Simulation summary

Zr (P6_3/mmc), interstitial Ir (Ir_i) diffusion by optB86b-vdW on r²SCAN geometries (remark: the same calculation in r2SCAN missed its lab check; a lower path may be missing) => energy of the highest saddle above the substitutional guest 1.24 eV
Ta (P4_2/mnm), interstitial Li (Li_i) diffusion by optB86b-vdW on r²SCAN geometries (remark: the same calculation in r2SCAN missed its lab check) => energy of the highest saddle above the substitutional guest 2.26 eV